DFT results

bare (111)-oriented rhodium surface, surface Rh atom (bonded to 9 Rh, and to S of the adsorbate; 0.1 Å above the adsorbate-free surface's top heavy atom; one of 2 alike) beside reacted MeSH (split into CH3S (on Rh) and H (on Rh)), coverage 1.01 × 10¹⁴ cm⁻² | PBEsol ΔSCF on r²SCAN+rVV10 geometries (remark: its lab check passed, but had no case like this; other products may be lower) | Rh 3d5/2 binding energy (referenced to the Fermi level, calibrated to one measured line): 307.03 eV | Rh 3d5/2 CLS relative to the substrate component: -0.18 eV